indium beta-alumina (InAl11O17) | hybrid DFT (HSE06) | calculated band gap 4.77 eV
C10H10AuN2S8 [P-1] | rVV10 | E_form -0.04 eV atom⁻¹
Na2TlPS4 [I-42m] | MS2 (remark: doubtful) | average electron effective mass 0.58 m_e
gold scandium selenide (AuScSe2) [P3m1] | DD-RSH-CAM | calculated minimum direct energy gap 1.770 eV
C4H9NO2Se [P-1], with the lattice vectors of C4H9NO2S | evGW@r2SCAN | calculated band gap 7.71 eV
barium magnesium oxide (BaMg3O4) [Cmmm] | DFT (r2SCAN) | mean atomic volume 12.3 Å3/atom
CsAgGeF6 [P312] | DFT (PBEsol) | average electron effective mass 0.63 m_e
MgTaPd6 intermetallic [P4/mmm] | rev-vdW-DF2 | average DOS within approximately ±0.2 eV of the Fermi level 0.488 states/eV per atom